Simulation summary

Ce2Rh3Be (R-3m)
functional: DFT (r2SCAN)
mean interband ε″ (800–2500 nm): 43

Li2Ba2TeO6 (R-3m)
functional: hybrid DFT (HSE06)
computed minimum vertical gap between the valence and conduction bands: 4.66 eV
computed electronic band gap E_g with SOC included: 4.67 eV
computed minimum vertical band gap in the presence of SOC: 4.67 eV

Rb2U3O8(IO3)4 (P-1)
functional: DFT (r2SCAN)
electron effective mass: 35.00 m0

Cs2Pt(CO3)2 (C2/m)
functional: hybrid DFT (HSE06)
computed minimum vertical gap between the valence and conduction bands: 3.19 eV
computed electronic band gap E_g with SOC included: 3.23 eV
computed minimum vertical band gap in the presence of SOC: 3.24 eV

LaAuOTe (Cmme)
functional: DFT (r2SCAN)
⟨q_Bader⟩(La): 2.02 e
⟨q_Bader⟩(Au): -0.10 e
⟨q_Bader⟩(O): -1.36 e
⟨q_Bader⟩(Te): -0.56 e

Sr3Mg4Si4 (Immm)
functional: DFT (r2SCAN)
plasma frequency ω_p: 1.32 eV
root-mean-square Fermi velocity: 4.44 ×10⁵ m/s
product of resistivity and mean free path: 135 ×10⁻¹⁶ Ω m²
ω_p,min: 0.61 eV
max. plasma freq.: 2.02 eV
resistivity × MFP along the best axis: 64.1 ×10⁻¹⁶ Ω m²

KTlReCl6 (P-31c)
functional: hybrid DFT (HSE06)
computed minimum vertical gap between the valence and conduction bands: 3.02 eV

La5AlSn2 (I4/mcm)
functional: DFT (r2SCAN)
site-projected magnetic moment of Al: -0.03 Bohr magnetons
site-projected magnetic moment of Sn: -0.03 Bohr magnetons

TiVRuAl (F-43m)
functional: DFT (r2SCAN)
aluminum 3p occupation number per atom: 2.5
barycentre of the filled part of the Al 3p band referenced to the Fermi energy: -2.53 eV

Sr8P5Br (I-4)
functional: r2SCAN+rVV10
VB1–VB2 splitting: 0.00 eV

ordered La3PTe0.5S1.5 (C2/m)
functional: r2SCAN+rVV10
density of states at the Fermi level with spin-orbit coupling: 0.40 per eV per atom

La7OsBr12 (R-3)
functional: r2SCAN+rVV10
total m_s (with SOC): 1.01 μB per formula unit

Li2ScPuTe4 (P2/m)
functional: r2SCAN+rVV10
absolute value of the spin moment μ_S at the Pu site (SOC included): 4.75 Bohr magnetons

BaAg3S3 (P63/m)
functional: r2SCAN+rVV10
EFG tensor eigenvalue V_zz for Ag: 11.9 ×10²¹ V/m²
EFG asymmetry parameter η at the Ag site: 0.28
EFG tensor eigenvalue V_zz for Ba: -5.98 ×10²¹ V/m²
EFG asymmetry parameter η at the Ba site: 0.00
magnitude of C_Q(Ba): 34.1 MHz
position of the highest-frequency peak in the barium NQR spectrum: 17.1 MHz

LiGdCu2F8 (I222)
functional: DFT (r2SCAN)
conduction-band effective mass along c: 4.3 m0
electron effective mass m_e* along the b direction: 8.1 m0
a-axis electron effective mass: 23 m0

Sc7CI12 (R3)
functional: r2SCAN+rVV10
magnetization M: 0.05 μ_B/atom